[PBE] PrCoP4 [Pbam, #55]: average volume per atom = 19.0 Å³/atom
[RPBE] Fe4Co [Fmmm, #69]: average DOS within approximately ±0.2 eV of the Fermi level = 0.782 states/eV per atom, spin polarization near EF = 10.17 %, maximum local spin moment = 2.449 μ_B
[PBEsol] Pt8Ge3Si5 [Pm], +0.5% biaxial strain in the (001) plane: length of lattice vector a = 5.692 Å, b-axis lattice constant = 3.643 Å, lattice constant c = 11.95 Å, ρ = 12.86 g/cm³, mean nearest-neighbour distance = 2.448 Å, minimum distance from Ge to its nearest neighbors = 2.489 Å
[r2SCAN] ordered Zr0.8Hf0.2O2 [Immm, #71], at 3 GPa: maximum first-shell Zr–neighbour separation r_max = 2.197 Å, ΔV/V = -1.120 %